Simulation summary

| Formula | Symmetry | System | Theory | Result | experimental value |
|---|---|---|---|---|---|
| Cs2Na4Co2O5 | P42/mnm | - | r²SCAN+rVV10 | maximum on-site magnetic moment 2.21 μ_B; volume magnetization μ_0M 0.00 T; ferromagnetic stabilization energy relative to the lowest competing magnetic order -103 meV per magnetic atom | - |
| Ca3N2 | Ia-3 | - | DFT (r2SCAN) | formation energy -0.95 eV atom⁻¹ | formation enthalpy -103.2 kcal/mol |
| Fe3Ir8(10-1) | C2/m | - | DFT (r2SCAN) | surface energy σ 2.75 J/m² | - |
| AlGeO3 | P-31m | - | DFT (r2SCAN) | B_0 146 GPa | - |
| β-CoGa | - | non-spin-polarized | DFT (r2SCAN) | shear modulus 95.3 GPa; modulus of elasticity 247 GPa | - |
| MgZr(BO3)2 | R-3 | - | DFT (r2SCAN) | volume per atom 9.9 Å3/atom | - |
| MgHgSi2As4 | I-4 | - | DFT (r2SCAN) | shear modulus 34 GPa; modulus of elasticity 86 GPa | - |
| K2MnO3 | Cmcm | - | r²SCAN+U | shear modulus 26 GPa; modulus of elasticity 67 GPa | - |